First-principles data

Calculations on LiBi2PdO6 (R3) with r²SCAN yield an effective mass of electrons of 7.70 m₀.

With r²SCAN, we obtain for TiP4O12 (C2/c) a mean Bader atomic volume of titanium of 6.8 Å³, a mean Bader atomic volume of phosphorus of 2.9 Å³ and a mean Bader atomic volume of oxygen of 15.9 Å³.

Calculations on trigonal SrSn2Te3 (P-3m1, trigonal) with r2SCAN+rVV10 yield a calculated minimum direct band gap with spin-orbit coupling of 0.65 eV.

Calculations on antifluorite dipotassium selenide with GW (G₀W₀@r2SCAN) yield a calculated Eg of 4.1 eV.

With r²SCAN, we obtain for orthorhombic CaB12C2 (Imma, orthorhombic) an enthalpy of formation of -0.3 eV atom⁻¹.

Calculations on monoclinic Sr2CuIn3 (Cm, monoclinic) with r²SCAN yield a real part of the dielectric function at 633 nm of -2.4 and an imaginary part of the dielectric function at 633 nm of 25.

With r²SCAN, we obtain for La2Ni4AuSn3 (P-4m2) a La-5d N(EF) per eV per La atom of 0.79, a La-4f N(EF) per eV per La atom of 0.090, a Ni-3d N(EF) per eV per Ni atom of 0.73, an Au-5d N(EF) per eV per Au atom of 0.16, a Sn-5s N(EF) per eV per Sn atom of 0.044 and a Sn-5p N(EF) per eV per Sn atom of 0.55.

With r²SCAN, we obtain for trigonal Ti8Sn2C3N3 (P-3m1, trigonal) a ρλ product along the least favorable axis of 45.6 ×10⁻¹⁶ Ω m².

With r2SCAN+rVV10 shifted to the HSE06 gap, we obtain for monoclinic Na8Sb2S (C2/m, monoclinic) a calculated E_onset − Eg of 0.37 eV, a direct absorption edge (α = 10 μm⁻¹) of 2.34 eV, an α at 589 nm (direct transitions only) of 7.3 per μm and an ideal solar conversion efficiency of a 0.5 micron thick PV cell without phonon-assisted absorption of 23.9 %.

With r²SCAN, we obtain for monoclinic La7NiPt4 (Cm, monoclinic) a DOS at EF of 0.80 per eV per atom.

With r²SCAN, we obtain for monoclinic Sr7Ir4O15 (P2_1, monoclinic) a conduction-band effective mass along c of 0.93 m₀, a me* along b of 1.8 m₀ and an effective electron mass along a* of 9.6 m₀.

With HSE, we obtain for KRaCuF6 (P312) a calculated Eg of 4.3 eV.

With r2SCAN+rVV10, we obtain for trigonal NaHgScCl6 (P-31c, trigonal) a mean atomic volume of 25 A^3/atom.

With r²SCAN, we obtain for CsBeCrS3 (Cmcm) a number of electrons in occupied 5p states per Cs atom of 6.0, a centre of gravity of the occupied Cs 5p states with respect to the top of the valence band of -8.08 eV, a number of electrons in occupied 3d states per Cr atom of 4.6, a centre of gravity of the occupied Cr 3d states with respect to the top of the valence band of -1.75 eV, a number of electrons in occupied 3p states per S atom of 4.8 and a centre of gravity of the occupied S 3p states with respect to the top of the valence band of -2.28 eV.

With r²SCAN, we obtain for TaMoRh6 (P4/mmm) an imaginary part of the interband dielectric function at 0.5 eV of 23, an imaginary part of the interband dielectric function at 0.75 eV of 43, an imaginary part of the interband dielectric function at 1 eV of 66, an imaginary part of the interband dielectric function at 1.25 eV of 61, an imaginary part of the interband dielectric function at 1.5 eV of 57 and an imaginary part of the interband dielectric function at 2 eV of 49.

With r²SCAN, we obtain for Ba4LaRu3O12 (C2/m) a shear elastic modulus of 35.7 GPa, an elastic modulus of 96.5 GPa, a ν of 0.35, a crystal density of 6.45 g/cc, a B of 108 GPa and a universal elastic anisotropy index of 0.50.